* NaTl4Nb3O14 (R-3m): hybrid DFT (HSE06) calculated E_g 2.04 eV
* Mo2O4Zn (#15): r²SCAN+U calculated E_g 1.86 eV
* bismuth oxysulphide (#58): DD-r²SCANH with spin-orbit coupling calculated E_g 1.43 eV
* Bi2GeO5 (Cmc21): DFT (r2SCAN) calculated E_g 3.01 eV; vs experimental value: Bi2GeO5 (orthorhombic, Cmc21): optical gap 3.35 eV (powder, nanostructure, from absorption edge near 370 nm, nanosheet microflowers, UV-vis diffuse reflectance)
* H12MgRb2Si2Zn2 (#166): DFT (r2SCAN) calculated E_g 3.29 eV
* As3In2S6Zr6 (#176): DFT (r2SCAN) calculated E_g 0.00 eV
* CH3NH3TlGe2Cl6 (#1): hybrid DFT (HSE06) calculated E_g 3.35 eV
* AlAs2AuGa2Te2 (#115): r²SCAN+rVV10 calculated E_g 0.00 eV
* ordered Ge0.5Si0.5O2 (#82): hybrid DFT (HSE06) calculated E_g 6.80 eV
* C33Si31 (#215): hybrid DFT (HSE06) calculated E_g 2.22 eV
* BiMg2O6V (#63): hybrid DFT (HSE06) calculated E_g 4.68 eV
* O20Re2Te3Zn4 (#147): hybrid DFT (HSE06) calculated E_g 1.79 eV